First-principles data

- one Mo atom adsorbed on two Ir monolayers grown pseudomorphically on Ru(0001): r²SCAN+rVV10 (remark: this method missed its lab check on metal adatoms; the program warned about an electronic state; the added element's arrangement is assumed) adsorption energy relative to the free atom (negative = bound) -5.348 eV
- F on O's site in amorphous InGaZnO4, at an O site originally bonded to Ga at 1.92 Å, Zn at 2.00 Å, Ga at 2.11 Å, In at 2.25 Å, Fermi level at the conduction band minimum, against ½F2 and ½O2: r2SCAN (remark: a learned potential made the glass; not checked against measurements; one site in one model) charged-state formation energy (q = +1) -1.12 eV
- gaseous AlF3(OMe2), name: (dimethyl ether)trifluoroaluminium: CCSD(T)//ωB97X-D3(BJ) (remark: not checked against measurements; the ion is at best metastable) VDE (fragmented anion, loosely held together) 2.39 eV
- bare Cu(111) surface, reaction RuO4 → RuO3* + O* at a full inhibitor layer of 1-hexyne (bound by BuCCH → C6H9* + ½ H2; 6.1 per nm²), 1.48 nm² slab cell, gas phase at 10 Pa: transition-state theory on optB88-vdW//r²SCAN+rVV10 (remark: not checked against measurements; each molecule is taken to wait as the bound ion; from a constrained structure, not a true saddle; the adsorbed precursor is ionized, so this holds only at about one per cell; the inhibitors move aside, over an unknown barrier; the rate leaves out the wait in a deeper state, so may be far too fast; the top may be a constrained point on the way into the layer; with estimated vibrations) log10 of the net turnover frequency in s⁻¹ at 150 °C, neglecting competing reactions -5.1, log10 of the net turnover frequency in s⁻¹ at 250 °C, neglecting competing reactions -3.7, log10 of the net turnover frequency in s⁻¹ at 350 °C, neglecting competing reactions -3.1
- substitutional Al on the In site near the amorphous Al2O3/bixbyite In2O3(001) interface, in bixbyite In2O3, 1.1 Å from interface 1: TASK (remark: one site in one model; one charge is only metastable; the same calculation in HSE06 missed its lab check) +2/+1 transition level above the VBM of bixbyite In2O3 -0.37 eV
- SiOCH model surface of methylated a-SiO2 (2.8 Si-CH3/nm², 1.4 OH/nm²), reaction O-H* + APTES → O-Si(OEt)2(C3H8N)* + EtOH (APTES = (3-aminopropyl)triethoxysilane), 1.45 nm² of surface per supercell: r²SCAN+rVV10 (remark: not checked against measurements; one patch of a glass that a learned potential made; the slab may have a lower form) energy of the adsorbed products relative to the separated reactants -1.07 eV, net reaction energy with reactants and products at infinite separation -0.53 eV, ΔE_rxn (separated reactants → separated products, surface annealed) -0.85 eV, ΔE_des (gaseous product) 0.53 eV
- the reaction CH3C(CH2)(CH3)NH2* → CH3C(CH)(CH3)NH2* + H* on Ir(111): rev-vdW-DF2 (remark: this method missed its lab check) forward barrier E_a,fwd, referenced to the adsorbed reactant 0.37 eV
- gas-phase reaction WCl5 + H2 → WHCl4 + HCl: transition-state theory on ωB97M-V//PBE0-D3(BJ) (remark: not checked against measurements; spin-orbit coupling is treated only roughly) lg(k′/s⁻¹) at 200 °C and 100 Pa coreactant partial pressure, pseudo-first-order -8.1, lg(k′/s⁻¹) at 300 °C and 100 Pa coreactant partial pressure, pseudo-first-order -6.0, lg(k′/s⁻¹) at 400 °C and 100 Pa coreactant partial pressure, pseudo-first-order -4.5
- Al2NiSc [Cmcm], r2SCAN structure, axes a < c < b: LAK + Boltzmann transport with a constant mean free path (remark: the same calculation in r2SCAN missed its lab check; a component's sign depends on the scattering that is assumed; so anisotropic that a polycrystal's value can lie far from the mean) ordinary Hall coefficient for B ∥ a and ω_cτ ≪ 1 at 295 K (R_H < 0 for electrons) 1.30 ×10⁻¹⁰ m³/C, initial slope dρ_H/dB of the ordinary Hall resistivity for B ∥ b at 295 K (negative if electron-like) 3.97 ×10⁻¹⁰ m³/C, ordinary weak-field Hall coefficient at 295 K with the field along the c axis (negative for electron-like carriers) 1.41 ×10⁻¹⁰ m³/C, ordinary Hall effect (OHE) coefficient averaged over orientations at 295 K (weak field, negative for electrons) 2.22 ×10⁻¹⁰ m³/C
- the reaction AlHCl* → AlH* + Cl* on W(110): RPBE//rev-vdW-DF2 forward barrier E_a,fwd, referenced to the adsorbed reactant 0.91 eV
- a-In-Ga-O (cation ratio In:Ga = 1:1), O atom (bonded to 2 In and 1 Ga; 3.38 Å from the defect) at interstitial H (charge -1; as a hydroxyl; nearest metals In at 2.7 Å, In at 2.7 Å, Ga at 2.9 Å, In at 3.0 Å and In at 3.0 Å): LAK on r²SCAN geometries (remark: such values missed their lab check; a learned potential made the glass; metals trap two of the electrons, and in HSE06 such forms are almost never as stable as charge +1) ¹⁷O quadrupole coupling constant (C_Q) 4.11 MHz
- the gas-phase reaction Zn(acac)2(thf) → Zn(acac)2 + THF, acac: acetylacetonato, thf: tetrahydrofuran: ωB97M(2)//PBE0-D3(BJ) (remark: not checked against measurements) bond dissociation energy at 298 K (as an enthalpy) 27.3 kJ/mol
- W substituting for Al at the Σ3 (112)[1-10] symmetric tilt grain boundary in NiAl with the CsCl structure, energetically preferred site, 0.80 nm² of boundary area per solute atom: r2SCAN minimum W-Ni distance from the solute 2.46 angstrom, minimum W-Al distance from the solute 2.56 angstrom, Bader charge of the W solute -0.07 e, Voronoi volume of the W solute 12.4 Å3
- non-crystalline HfO2 with 6.7 surface OH groups per square nanometer, reaction [C2H5O]* + HfI4 → I* + [C2H5O]HfI3 at a full inhibitor layer of ethanol (bound by EtOH + OH* → C2H5O* + H2O; 5.9 per nm²), 1.19 nm² of surface per supercell: HSE06-D3(BJ)//r²SCAN+rVV10 (remark: not checked against measurements; in the adsorbed product the ligand only bridges to the surface; one patch of a glass that a learned potential made) energy of the adsorbed products relative to the separated reactants -1.05 eV
- gas-phase reaction Fe(nacnac)3 → Fe(nacnac)2 + nacnac, nacnac: N,N'-dimethyl-2,4-pentanediiminato: ωB97M(2)//PBE0-D3(BJ) (remark: not checked against measurements; the functionals disagree widely; far from the other functionals; a ground state's spin is unsure) bond dissociation energy at 298 K (as an enthalpy) 244.8 kJ/mol
- (-111) surface of monoclinic ZrO2, bare at first, then loaded with 6.8 HBr per nm², removal of one surface atom as ZrBr4(g), periodic surface cell, 1.33 nm² in area: HSE06//r²SCAN+rVV10 (remark: not checked against measurements; a rebuilt layer, which a real surface needn't reach; an upper bound) ΔE_removal at the most favorable site found, with any ligands drawn from the surface 2.90 eV
- the aqueous cleavage of the In-N bond of [In(OH)3-NH2]⁻ (a cluster model of InN in an alkali) by acid hydrolysis with H3O⁺, 3 further explicit waters, etchant at 1 mol/L, hydrolysis: r²SCAN-D4/SMD//B3LYP-D4 (remark: this method missed its lab check; the metal has fewer neighbors than in many solids, so may react far more easily than its film; the metal may hold too few waters; ωB97M-V's barriers on metals are below measured ones) free energy of activation ΔG_act (25 °C, max. rise from reactants or any prior minimum) 44.3 kJ/mol, log10 of the reaction rate per bond in 1/s from the Eyring equation at 25 °C with 1 M etchant 5.0
- aqueous-phase F⁻ attack that cleaves the Si–N bond of the SiN_x model cluster Si(OH)3-NH2, microsolvated by 4 extra waters, 1 mol/L etchant, associative route: ωB97M-V/SMD//B3LYP-D4 (remark: this method missed its lab check) electronic energy of the pre-reaction complex with respect to the separated reactants -60.5 kJ/mol, E_el(TS1, Si-F formation) − E_el(separated reactants) -33.6 kJ/mol, relative electronic energy of the first intermediate (adduct, separated reactants = 0) -55.3 kJ/mol, electronic energy of the second transition state (hydrogen transfer) with respect to the isolated reactants -32.4 kJ/mol, ΔE_elec of INT2 (adduct) vs. separated reactants -57.6 kJ/mol, electronic energy of TS3 (H transfer) relative to the separated reactants -50.3 kJ/mol
- gas-phase ion-pair dissociation e⁻ + SiCl2(NH3) → SiCl(NH3)⁺ + Cl⁻ + e⁻: r²SCAN-D4//ωB97X-D3(BJ) (remark: not checked against measurements) reaction threshold energy from thermochemistry at 0 K 7.15 eV
- diamond (carbon), O substitutional (O_C), charge -1, spin 1/2, about Cs symmetry, nucleus: C with 4 C at 1.53 to 1.55 Å, 2.34 Å from the atom with the most spin: PBEsol on HSE06 geometries carbon-13 contact hyperfine coupling 14.1 MHz, b(¹³C) (where A∥ = a + 2b) 1.71 MHz, net spin within the atom's Voronoi cell 0.015 electrons
- Si-rich a-SiN:H with 13 at.% H (Si52N56H16 model), reaction Si-N + H2 → Si-H + H-N of one molecule with one Si-N bond, one typical site with d(Si–N) = 1.75 Å, CN(attacked Si) = 4 N, CN(leaving N) = 3 Si, ∠Si–N–Si = 125° and 127° to this bond, no molecule present yet: r²SCAN+rVV10 (remark: the glass is a bond-switching model) net charge on the attacked Si by Bader partitioning 3.10 e, Bader charge of the leaving nitrogen -2.33 e
- Rb2Zn5Sb4 [No. 63], relaxed using the r2SCAN functional, b the shortest axis and c the longest: LAK (remark: without dispersion, so weakly bound layers or chains may lie too far apart; its Fermi surface is small, so slight doping could change this greatly; it has a gap, or nearly one, in some functional, so may be no metal) ρλ along the a axis at constant λ 968 ×10⁻¹⁶ Ω m², (ρ₀λ)_b, constant mean free path 2120 ×10⁻¹⁶ Ω m², ρλ along the c axis at constant λ 1610 ×10⁻¹⁶ Ω m², resistivity scaling figure of merit ρλ (constant-λ approximation, from orientation-averaged σ) 1410 ×10⁻¹⁶ Ω m²
- (0001) slab in vacuum with 6 cation layers cleaved from bulk wurtzite AlN (space group P6_3mc), 2×2 in-plane supercell, A = 33 Å², 3 NH2⁻ added to the positive termination and an equal number of H⁺ to the negative one: r²SCAN+rVV10 (remark: not checked against measurements) γ_surf (mean of both faces, relative to the crystal and free NH3 at 0 K) 0.66 J m⁻², energy relative to bulk wurtzite (P63mc) and isolated NH3 at 0 K 115.0 meV per cation, ΔE_rxn per pair of charges added to the faces (clean-slab reference, NH3 consumed, exothermic if negative) -4.630 eV
- uncharged 180° domain wall in a CuInP2S6-type monolayer of CuInP2Se6, started between two rows of mobile ions, two walls per 2 cells: r²SCAN+rVV10 (remark: not checked against measurements; the wall may be at a saddle, and functionals differ widely) domain-wall energy per unit length (negative when stripes are favoured) -3.07 meV/Å, ratio of the peak polar displacement between domain walls to that of the monodomain layer 1
- Ru(CO)5 adsorbed on Al-terminated RuAl(100): detailed balance with unit sticking on optB88-vdW//rev-vdW-DF2 (remark: the same calculation in rev-vdW-DF2 missed its lab check on binding energies) log10(k_d/s⁻¹) for desorption at 200 °C -3.0, log10(k_d/s⁻¹) for desorption at 300 °C 1.0, log10(k_d/s⁻¹) for desorption at 400 °C 3.7
- gaseous LaH(OMe)2, name: hydridodimethoxolanthanum: binary-encounter-Bethe (BEB) theory on Hartree-Fock orbitals with an ωB97M-V threshold (remark: not checked against measurements; Hartree-Fock's electronic state may differ from DFT's) total ionization cross section at an incident electron energy of 70 eV 14.7 Å², total ionization cross section at an incident electron energy of 100 eV 14.4 Å², total ionization cross section at an incident electron energy of 200 eV 11.6 Å², total ionization cross section at an incident electron energy of 500 eV 6.89 Å², total ionization cross section at an incident electron energy of 1000 eV 4.19 Å²
- gas-phase ion-pair dissociation e⁻ + RuF(CO)3 → Ru(CO)3⁺ + F⁻ + e⁻: PBE0-D3(BJ)//ωB97X-D3(BJ) (remark: not checked against measurements) reaction threshold energy from thermochemistry at 0 K 8.38 eV
- gas-phase reaction Ni(CO)3(PEt3) → Ni(CO)2(PEt3) + CO: PBE0-D3(BJ) reactant Ni-C distance to the leaving group 1.779 angstrom, Σ(Wiberg-Mayer bond orders) to the leaving ligand 0.67, relaxed force constant of the dissociating bond 255 N/m, q_Bader(LG), reactant (LG = leaving group) -0.20 e, electronic bond dissociation energy without fragment relaxation 188 kJ/mol
- W_4 on bare wz-ZnO(10-10), no chemical reaction with the support: rev-vdW-DF2 (remark: the same calculation in r2SCAN+rVV10 missed its lab check; rests on an intact structure that is metastable against reacting with the surface) energy of the heaped or upright form less the flat-lying form -0.26 eV
- gaseous AlMeF2, name: difluoro(methyl)aluminium: r²SCAN-D4//ωB97X-D3(BJ) adiabatic ionization energy (AIE) 10.50 eV
- aqueous cleavage of the Si-O bond of Si(CH2Cl)(OH)2-OSiH3 (a cluster model of a low-k film or a silane's monolayer) by water, model with 3 extra explicit waters, reacting associatively in pure water: r²SCAN-D4/SMD//B3LYP-D4 (remark: this method missed its lab check; the change with temperature is unreliable) common logarithm of the transition-state theory (TST) rate per bond per second in pure water at 80 °C -0.1, common logarithm of the transition-state theory (TST) rate per bond per second in pure water at 160 °C 0.4
- Al interstitial in amorphous SiOCN with an H content of 11%, net charge +3, Fermi energy at midgap, cell average over ground-state sites: PBEsol on r²SCAN geometries (remark: not checked against measurements; the glass is a bond-switching model; the glass settled further in some cells) dissolution energy relative to bulk Al 4.26 eV, solution energy (atomic Al reference) 0.45 eV